* monoclinic GeNi5PtSi5 (space group #6), neutral Ni vacancy (site 3 of 5), 24-atom cell: DFT (r2SCAN) density of states within about 0.4 eV of the Fermi level 0.288 states/eV per atom
* orthorhombic intermetallic Ta3Mo (space group #51), (100) surface, 11.5 Å film: WC density of states within about 0.2 eV of the Fermi level 1.133 states/eV per atom